Calculations on Cd replacing Sb in Zn<sub>3</sub>Rh<sub>4</sub>Sb in I4/mmm, No. 139 (1 in 4) with r²SCAN yield a lattice parameter a of 4.319 Å, a unit-cell parameter c of 12.09 Å, an avg. dopant–NN distance (8 neighbors) of 2.702 Å and a volume change per atom of -0.167 %. With r²SCAN, we obtain for SnZnPAs in I2<sub>1</sub>2<sub>1</sub>2<sub>1</sub>, No. 24 a lattice parameter a of 5.746 Å, a length of lattice vector b of 5.771 Å and a unit-cell parameter c of 11.54 Å. Calculations on Sn<sub>3</sub>La<sub>6</sub>N<sub>2</sub> in I4/mmm, No. 139 with r²SCAN yield a lattice parameter a of 4.993 Å, a unit-cell parameter c of 26.42 Å, a density of 6.140 g cm⁻³, an average nearest-neighbor distance of 2.710 Å and a mean nearest-neighbour distance of La of 2.484 Å. Calculations on Cd substituting for In in InBr in Cmcm (1 in 12) with GGA-PBEsol yield a lattice parameter a of 4.543 Å, a length of lattice vector b of 12.00 Å, a unit-cell parameter c of 4.333 Å, an avg. dopant–NN distance (9 neighbors) of 3.280 Å and a volume change per atom of -2.444 %. With r²SCAN+rVV10, we obtain for Br substituting for Cl (site 4 of 4) in W2NCl8 in P-1 (1 in 24) a lattice parameter a of 6.273 Å, a length of lattice vector b of 6.306 Å, a unit-cell parameter c of 6.943 Å, a mean separation between the doped site and its nearest neighbour (NN) of 2.427 Å and a volume change per atom of 0.915 %. Calculations on O replacing N in r-boron nitride (1 in 32) with r²SCAN+rVV10 yield a lattice parameter a of 2.501 Å, an avg. dopant–NN distance (3 neighbors) of 1.492 Å and a volume change per atom of -1.306 %. With r²SCAN, we obtain for Al<sub>4</sub>PtRu<sub>3</sub> in R-3m, No. 166 a lattice parameter a of 4.227 Å, a unit-cell parameter c of 20.74 Å, a density of 9.408 g cm⁻³, an average nearest-neighbor distance of 2.554 Å and a smallest interatomic separation of 2.527 Å. With HSE, we obtain for LuTlPo2 in R-3m a lattice parameter a of 4.497 Å, a unit-cell parameter c of 24.86 Å, a density of 9.124 g cm⁻³, an average nearest-neighbor distance of 3.236 Å and a smallest interatomic separation of 3.142 Å. With r²SCAN, we obtain for Mo<sub>3</sub>W<sub>5</sub> in R32, No. 155 a lattice parameter a of 7.134 Å, a unit-cell parameter c of 8.734 Å, a density of 15.62 g cm⁻³, an average nearest-neighbor distance of 2.596 Å and a smallest interatomic separation of 2.522 Å. Calculations on Bi replacing Ge (site 8 of 8) in SnSiGe<sub>2</sub> in P1, No. 1 (1 in 16) with r²SCAN yield a lattice parameter a of 4.162 Å, a length of lattice vector b of 7.267 Å, a unit-cell parameter c of 13.66 Å, an avg. dopant–NN distance (4 neighbors) of 2.806 Å and a volume change per atom of 2.863 %. With r²SCAN, we obtain for Zr replacing Ti (15-fold site) in PtTi<sub>3</sub>O in I4/mcm, No. 140 (16.7% Zr) a lattice parameter a of 5.837 Å, an avg. dopant–NN distance (2 neighbors) of 2.201 Å and a volume change per atom of 4.346 %. Calculations on calcium hexafluorotitanate (CaTiF<sub>6</sub>) in R-3, No. 148 with GGA-PBEsol yield a lattice parameter a of 5.776 Å and a unit-cell parameter c of 14.28 Å. With GGA-PBEsol, we obtain for a nanosheet of MnTi<sub>2</sub>Te<sub>6</sub> a lattice parameter a of 3.664 Å, a length of lattice vector b of 18.70 Å and a vertical distance between the top and bottom atoms of 3.530 Å. Calculations on CuIrGeS4 in Imma with r²SCAN yield a lattice parameter a of 6.983 Å, a length of lattice vector b of 7.115 Å and a unit-cell parameter c of 9.804 Å. Calculations on anatase titanium dioxide in I4<sub>1</sub>/amd, No. 141 with r²SCAN yield a lattice parameter a of 3.787 Å, a unit-cell parameter c of 9.589 Å, a density of 3.858 g cm⁻³, an average nearest-neighbor distance of 1.937 Å and an average distance from Ti to its 6 nearest neighbors of 1.954 Å. Measurements on it find a = 3.785, c = 9.514 Å (anatase) and a density of 3.9 g/cm³ (anatase). With GGA-PBEsol, we obtain for CdZn2S3 in Cm a lattice parameter a of 6.725 Å, a length of lattice vector b of 3.885 Å, a unit-cell parameter c of 9.905 Å, a density of 4.472 g cm⁻³, an average nearest-neighbor distance of 2.350 Å and an average distance from Zn to its 4 nearest neighbors of 2.347 Å.